First-principles data

orthorhombic Hf0.5Zr0.5O2(100) on amorphous SiO2, Zr atom (bonded to 6 O at 2.04 to 2.26 Å; 2.3 Å from the defect's centre; 4.0 Å into the orthorhombic Hf0.5Zr0.5O2 from the interface) at an O vacancy (charge +2; 4.5 Å into the orthorhombic Hf0.5Zr0.5O2 from the interface) in a stack
functional: r2SCAN ΔSCF on HSE06 geometries
remark: atoms' shifts narrowly missed their lab check; one small model of the interface; the alloy is an ordered stand-in
Zr 3d BE shift vs. the same atom without the defect: 0.36 eV

third transition state in the aqueous cleavage of the Sc-O bond of Sc(OH)2(H2O)-OSi(OH)3 (a cluster model of a silicate of Sc) by H2O2 (keeping its O-O bond), 3 further explicit waters, etchant at 1 mol/L, a path on which the metal first binds the new group; at this point: 2 H transfers
functional: ωB97M-V/SMD//B3LYP-D4
Wiberg bond order (WBO) of the scandium–oxygen bond to the leaving group: 0.34
IAO charge on the central Sc atom: 1.36 e
charge of the departing O atom in the intrinsic atomic orbital basis: -0.94 e